First-principles data

| Compound | System | Theory | Remark | Electronic energy change of the reaction, ΔE [eV] | ΔG_rxn (200 °C, each gas at 1 bar) [eV] | ΔG_rxn (300 °C, each gas at 1 bar) [eV] | ΔG_rxn (400 °C, each gas at 1 bar) [eV] |
|---|---|---|---|---|---|---|---|
| reaction Ta((CH3)3CN)(N(CH3)2)3(g) + 3 Al(CH3)3(g) → Al3Ta(s) + CH3C(CH2)CH3(g) + 3 CH3NCH2(g) + 4 C2H4(g) + HCN(g) + 7 H2(g) | - | r²SCAN+rVV10//rev-vdW-DF2 | this method missed its lab check, putting depositions too far uphill | 11.34 | 2.88 | 1.43 | -0.02 |
| reaction Ni(dmap)2(g) + 2 SiH4(g) → NiSi2(s) + CH3N(CH3)CH2C(CH3)O(g) + CH3NCH2(g) + 3/2 C2H2(g) + 11/2 H2(g) + H2O(g) | dmap: 1-dimethylamino-2-propoxide | optB88-vdW//rev-vdW-DF2 | this method missed its lab check, putting depositions too far uphill | 4.36 | -1.47 | -2.51 | -3.57 |
| reaction Ru(acac)3(g) + 3 HCHO(g) → Ru(s) + 27/4 C2H4(g) + 9/2 CO2(g) | acac: acetylacetonate | RPBE//rev-vdW-DF2 | this method missed its lab check, putting depositions too far uphill | -1.62 | -7.19 | -8.27 | -9.33 |
| overall reaction TaI5(g) + (13/2) SiH3Cl(g) = TaSi2(s) + (5/4) SiI4(g) + (13/4) SiH2Cl2(g) + (13/2) H2(g) | - | optB88-vdW//rev-vdW-DF2 | this method missed its lab check, putting depositions too far uphill | -1.34 | -3.05 | -3.36 | -3.69 |
| net reaction Rh(CH2CHCH2)3 + 29/3 O2 → Rh + 9 CO2 + 37/6 H2 + 4/3 H2O (solid Rh, all other species gaseous) | - | optB88-vdW//rev-vdW-DF2 | this method missed its lab check, putting depositions too far uphill | -39.63 | -43.52 | -44.17 | -44.83 |
| reaction 5/2 Mo(s) + CH3OH(g) → Mo2C(s) + 1/2 MoO2(s) + 2 H2(g) | - | r²SCAN+rVV10//rev-vdW-DF2 | not checked against measurements | -1.32 | -2.03 | -2.09 | -2.16 |
| the reaction Mo((CH3)3CN)2(N(CH3)2)2(g) + 2/3 Si3H8(g) → MoSi2(s) + 2 CH3C(CH2)CH3(g) + 2 CH3NCH2(g) + 14/3 H2(g) + N2(g) | - | optB88-vdW//rev-vdW-DF2 | this method missed its lab check, putting depositions too far uphill | 2.55 | -3.37 | -4.42 | -5.48 |
| reaction Rh(CH2CHCH2)3(g) + AlI3(g) + 3/2 H2(g) → RhAl(s) + 3 CH3CHCH2(g) + 3/2 I2(g) | - | optB88-vdW//rev-vdW-DF2 | this method missed its lab check, putting depositions too far uphill | -1.22 | -2.05 | -2.27 | -2.47 |